Simulation summary

Calculations on AgBiCu2F8 (I422) with LDA yield a computed widest DOS gap near the Fermi level E_F of 2.634 eV and a computed E_gap (HOMO-LUMO) of 0.000 eV. Calculations on substitutional Pb on the Al site in AlBaMgPd (R3m) (substituted fraction x = 1/8) with PET-OMAD-S (machine-learned potential) yield an energy of substitution of -0.1 eV.